Simulation summary

Crystal	Case	Theory	Shortest Si-O bond distance [Å]	Longest Si–O bond length [Å]	Perpendicular height above the outermost heavy atom of the adsorbate-free substrate [Å]
adsorbate-free Cu(111)	Si atom (bonded to 4 O) of intact adsorbed Si(OMe)4, coverage 1.14 × 10¹⁴ cm⁻²	r²SCAN+rVV10	1.62	1.64	3.3
β-Si$_{3}$N$_{4}$(0001) (6.0 NH$_{2}$/nm², 6.0 NH/nm²)	Si atom (in a molecule with no bond to the surface; bonded to 4 O) of intact adsorbed Si(OEt)4, coverage 0.67 × 10¹⁴ cm⁻²	r²SCAN+rVV10	1.62	1.63	3.5